[hybrid DFT (HSE06)] Hf₆C₃N₂O(100) surface (space group C2/m), d_slab = 20.5 Å: density of states N(E) averaged over approximately EF ± 0.2 eV = 0.188 states/eV per atom
[PET-OMat-S (machine-learned potential)] TaAu5 (space group P4/mmm), neutral Au vacancy (site 3 of 3), 24-atom cell, Au-rich: energy of formation = 1.47 eV
[SevenNet-0 (machine-learned potential)] Ge₅Si₃C₂ (space group Imm2) (remark: doubtful: it relaxed to a cell whose proportions differ from the given one's by over 8%): ΔHf = 0.27 eV per atom
[HSE06+D3] HfZrS₃Te (space group Pm): average volume per atom = 25.4 Å³ per atom
[PET-MAD-S 1.6 (machine-learned potential)] Ti2ZnGa (space group P4/mmm), neutral Ga-on-Ti antisite, 32-atom cell, from the pure elements: energy of formation = 0.49 eV
[DFT (PBEsol)] Ba₂As(110) surface (space group Fm-3m), d_slab = 13.6 Å: specific surface energy = 0.48 J m⁻²
[DFT (r2SCAN)] V₁₄WMo (space group Cmmm): lattice parameter a = 6.022 Å, length of lattice vector b = 8.484 Å, unit cell dimension c = 8.489 Å
[r²SCAN+rVV10] breathing pyrochlore CuGaCr₄S₈ (remark: not the ground state): calculated widest DOS gap near the Fermi level EF = 0.208 eV, calculated HOMO-LUMO gap = 0.208 eV
[DFT (r2SCAN)] Pb₃ZnSTe₂Se (space group Pm): G_VRH = 12.87 GPa, VRH-averaged elastic modulus E = 33.35 GPa, ω_max(Γ) of the simulation cell = 211.7 cm⁻¹, mixing enthalpy with respect to Amm2 Pb₃ZnSTe₃ and Amm2 Pb₃ZnSSe₃ = 10.86 meV atom⁻¹, Hill-averaged Poisson ratio = 0.295, polycrystalline longitudinal sound velocity = 2.514 km/s
[hybrid DFT (HSE06)] Ag₂In₂STe₃ (space group C2), As substitutional on S (As_S), on 1 of 4 sublattice sites: calculated widest DOS gap near the Fermi level EF = 0.753 eV, calculated HOMO-LUMO gap = 0.000 eV
[DFT (PBEsol)] cubic perovskite SrSiO₃, Ba substitutional on Sr (Ba_Sr), on 1 of 8 sublattice sites: substitutional energy = 1.24 eV
[HSE12s] Hf3Cu4Si4 (space group C2/m): density of states N(E) averaged over approximately EF ± 0.4 eV = 0.314 states/eV per atom
[DFT (PBEsol)] Cd₄HgSTe₄ (space group R3m): incompressibility = 44 GPa
[SevenNet-l3i5 (machine-learned potential)] Mn2FeInN (space group P4/mmm), neutral Fe-on-In antisite, 30-atom cell, from the pure elements (remark: doubtful: it relaxed to a cell whose proportions differ from the given one's by over 8%): energy of formation = 0.21 eV
[DFT (r2SCAN)] CsPbIBr₂ (space group Cmc2₁): ΔHf = -1.51 eV per atom
[r²SCAN+rVV10] TiMo3S2Te6 (space group P3m1), Se substituting for Te (site 1 of 6), 1 in 24: substitutional energy = -1.00 eV